Simulation summary

CuZnTi4N3 in P3m1, no. 156 by OFR2 → density 5.97 g/cm³, electronic density of states at the Fermi level N(EF) 0.30 per eV per atom
CaRu2Ge2 in Fddd, no. 70 by r2SCAN → density 6.61 g/cm³, signed distance to the hull of all other phases (positive above) 37 meV/atom, cohesive energy 5.01 eV/atom, electronic density of states at the Fermi level N(EF) 0.20 per eV per atom
SiN in Cmc21 by r2SCAN → density 2.78 g/cm³, cohesive energy 5.71 eV/atom; vs measured: SiN (phase not stated): density 3.17 g/cm³ (silicocyanogen, (Si2N2)x)
Mg4Ta6Mo6Zn2C9 in C2/m, no. 12 by r2SCAN-L → density 9.03 g/cm³
ZrPt5Al in P4/mmm, no. 123 by r2SCAN → density 15.97 g/cm³, signed distance to the hull of all other phases (positive above) 13 meV/atom, cohesive energy 6.40 eV/atom, electronic density of states at the Fermi level N(EF) 0.27 per eV per atom
NiPtTe2 in R3m, no. 160 by r2SCAN+rVV10 → density 9.89 g/cm³, signed distance to the hull of all other phases (positive above) 79 meV/atom, cohesive energy 4.25 eV/atom, electronic density of states at the Fermi level N(EF) 0.48 per eV per atom
MgCoIr in Cmcm by r2SCAN → density 10.49 g/cm³, cohesive energy 4.74 eV/atom, electronic density of states at the Fermi level N(EF) 0.596 per eV per atom
CdZn6Si42P6 in P-31m, no. 162 by r2SCAN+rVV10 → density 2.63 g/cm³, signed distance to the hull of all other phases (positive above) 66 meV/atom, cohesive energy 4.29 eV/atom
CsLa4InTe4 in R-3m, no. 166 by r2SCAN+rVV10 → density 5.82 g/cm³, signed distance to the hull of all other phases (positive above) 53 meV/atom, cohesive energy 4.56 eV/atom, electronic density of states at the Fermi level N(EF) 0.39 per eV per atom
Ta10Te5Se13 in Cm, no. 8 by r2SCAN+rVV10 → density 9.19 g/cm³, signed distance to the hull of all other phases (positive above) 69 meV/atom, cohesive energy 5.40 eV/atom, electronic density of states at the Fermi level N(EF) 0.19 per eV per atom
CsRbHf4Zr4N10 in Pmc2_1, no. 26 by r2SCAN+rVV10 → density 8.77 g/cm³, signed distance to the hull of all other phases (positive above) 17 meV/atom, cohesive energy 6.77 eV/atom, electronic density of states at the Fermi level N(EF) 0.04 per eV per atom
La8PtUTa6O32 in P1 by r2SCAN → density 7.82 g/cm³, signed distance to the hull of all other phases (positive above) 32 meV/atom, cohesive energy 7.11 eV/atom
MgAl2Te4 in R-3m by optB88-vdW → density 4.42 g/cm³, signed distance to the hull of all other phases (positive above) 38 meV/atom
Ca11Pb2Ge17O48 in P1 by HSE06 → density 5.09 g/cm³
Co2NbAl in I4/mmm, no. 139 by r2SCAN → density 7.53 g/cm³, signed distance to the hull of all other phases (positive above) 60 meV/atom, cohesive energy 5.27 eV/atom, electronic density of states at the Fermi level N(EF) 0.34 per eV per atom
Ni5Pt4 in C2/m, no. 12 by r2SCAN → density 15.14 g/cm³, cohesive energy 5.19 eV/atom, electronic density of states at the Fermi level N(EF) 0.592 per eV per atom
AgPbRu2O7 in Imma, no. 74 by r2SCAN → density 7.90 g/cm³, signed distance to the hull of all other phases (positive above) -19 meV/atom, cohesive energy 4.48 eV/atom, electronic density of states at the Fermi level N(EF) 0.37 per eV per atom
CuGa2O4 in P21/m by r2SCAN+U+rVV10 → density 6.12 g/cm³, signed distance to the hull of all other phases (positive above) 16 meV/atom; vs measured: CuGa2O4 (spinel, Fd-3m): density 6.17 g/cm³ (X-ray density)
LiSmSi in P4/nmm, no. 129 by vdW-DF-cx → density 5.00 g/cm³, signed distance to the hull of all other phases (positive above) 36 meV/atom, electronic density of states at the Fermi level N(EF) 0.32 per eV per atom
Ni3Sb2Se in Cmcm, no. 63 by r2SCAN+rVV10 → density 8.44 g/cm³, signed distance to the hull of all other phases (positive above) 58 meV/atom, cohesive energy 4.08 eV/atom, electronic density of states at the Fermi level N(EF) 0.41 per eV per atom
CoHPO3·H2O in Pca2_1, no. 29 by r2SCAN+U+rVV10 → density 2.96 g/cm³, signed distance to the hull of all other phases (positive above) 11 meV/atom
Ra2RhH6 in Fm-3m by r2SCAN → density 6.60 g/cm³, signed distance to the hull of all other phases (positive above) -18 meV/atom, cohesive energy 3.06 eV/atom, electronic density of states at the Fermi level N(EF) 0.15 per eV per atom
CsRbSc4Hf6N12 in P2/m, no. 10 by PBEsol → density 8.84 g/cm³, signed distance to the hull of all other phases (positive above) 19 meV/atom, electronic density of states at the Fermi level N(EF) 0.10 per eV per atom
La3As2Se in Immm by PBEsol → density 6.36 g/cm³, signed distance to the hull of all other phases (positive above) -4 meV/atom, electronic density of states at the Fermi level N(EF) 0.32 per eV per atom